Simulation summary

Sn2V5Ti (space group P-4m2) by r²SCAN -> unscreened plasma energy of free electrons 1.62 eV, lowest plasmon 17.66 eV, sunlight absorbed by an opaque piece 44 %, daylight through a 10 nm film 19 %, mean interband ε2 from 800 to 2500 nm 37
Pt8CaBaB2 (space group P6/mmm) by r²SCAN -> mean Bader basin volume (Ba) 22.5 Å³, mean Bader basin volume (Ca) 12.6 Å³, mean Bader basin volume (Pt) 19.2 Å³, mean Bader basin volume (B) 6.2 Å³
CuRbSbCl6 (space group P1) by HSE06 -> theoretical band gap 2.62 eV
Pd2Ag5Au4 (space group P2/m) by r²SCAN -> colour CIELAB (L*) 83, colour CIELAB (a*) -1, colour CIELAB (b*) 5, colour CIELAB (C*) 5
Al4Pd4Mg5 (space group I4/m) by r²SCAN -> bulk modulus 86 GPa
Np3KCs2S8 (space group R3m) by r²SCAN+rVV10 -> energy above hull 101 meV/atom, cohesive energy 4.60 eV/atom, density 4.52 g/cm³, formation energy with spin-orbit coupling -1.618 eV/atom
Al3InTe4 (space group P6_3mc) by r²SCAN+rVV10 -> hole mass (in the ab plane) 1.4 m_e, hole mass (along c) 0.16 m_e
Zn4Cu4Zr3 (space group C2/m) by r²SCAN -> electrons per atom (filled shells, Zr 4d) 3.5, band centre from the Fermi level (filled shells, Zr 4d) -1.99 eV, electrons per atom (filled shells, Cu 3d) 9.7, band centre from the Fermi level (filled shells, Cu 3d) -3.30 eV, electrons per atom (filled shells, Zn 3d) 9.9, band centre from the Fermi level (filled shells, Zn 3d) -7.30 eV
ThSc4Mg3 (space group P4/mmm) by r²SCAN -> states at the Fermi level 1.01 per eV per atom
CrK2RbCl6 (space group P2_1/c) by r²SCAN+U+rVV10 -> electrons per atom (filled shells, Cl 3p) 5.6, band centre from the valence band top (filled shells, Cl 3p) -1.29 eV
Sr2Ga2F10·H2O (space group Cmce) by r²SCAN shifted to the HSE06 gap -> refractive index at long wavelengths 1.47, electronic permittivity 2.15, refractive index at 589 nm 1.47, birefringence at long wavelengths 0.019, birefringence at 589 nm 0.019, Abbe number 110
TeBr4 (space group C2/c) by r²SCAN+rVV10 -> electrons per atom (filled shells, Te 5s) 2.0, band centre from the valence band top (filled shells, Te 5s) -10.96 eV, electrons per atom (filled shells, Te 5p) 2.9, electrons per atom (filled shells, Br 4p) 5.3, band centre from the valence band top (filled shells, Br 4p) -1.63 eV